formula  symmetry  theory  colour parameter L*  CIE 1976 a* coordinate  CIELAB b*  C*_ab
BaLa2Zn6  P6/mmm  r²SCAN  83  -5  15  16
rhombohedral Mg4Rh2PdAu  #166  r²SCAN  81  1  9  9
tetragonal Ti2NbP2  #127  r²SCAN  76  2  4  4
cubic PdBiSb  #198  r²SCAN  85  1  0.00  1
rhombohedral Ba2NiIr  #160  r²SCAN+rVV10  71  3  -3  4
tetragonal Sr2Pd3PtIn4  #115  r²SCAN  86  -4  15  15
tetragonal CaPd2AsP  #107  r²SCAN  75  -1  8  8
orthorhombic Sc2NbRu3  #65  r²SCAN  78  0.00  0.00  0.00
B2 LaIn  -  r²SCAN  82  -5  2  6
tetragonal Ca2Ag3Al4Sn  #115  r²SCAN  79  1  -2  2
orthorhombic La4Rh3Ge  #25  r²SCAN  79  1  2  3
Rb2AgCuBr4Cl2  I4/mmm  r²SCAN+U+rVV10  44  0.00  22  22